formula; symmetry; case; measured; functional; result
post-perovskite magnesium metagermanate; Cmcm; -; MgGeO3 (ilmenite, R-3): density = 4.97 g/cm³; DFT-PBEsol; "mass density 5.252 g/cm³; average nearest-neighbour interatomic distance 1.936 Å; a 2.820 Å; lattice parameter b 9.364 Å; lattice parameter c 6.940 Å; shortest Mg nearest-neighbor distance 2.033 Å"
beta-quartz silica; -; -; a = 5.01, c = 5.47 Å (β-quartz), density = 2.53 g/cm³ (β-quartz, high-temperature phase); DFT-PBE; "a 5.131 Å; lattice parameter c 5.613 Å; mass density 2.339 g/cm³; average nearest-neighbour interatomic distance 1.632 Å; minimum first-shell coordination distance d_min of O 1.632 Å; longest O–neighbour distance in the first coordination sphere 1.632 Å"
Se (selenium); Pbam; -; -; r²SCAN+D3(BJ); N(E) within ~0.2 eV of EF 0.448 states/eV per atom
rock-salt potassium iodide; -; under 2 GPa; KI (rocksalt, Fm-3m) at ambient pressure: band gap = 6.0 eV; GW (G₀W₀@PBE); computed direct gap Eg,dir 6.212 eV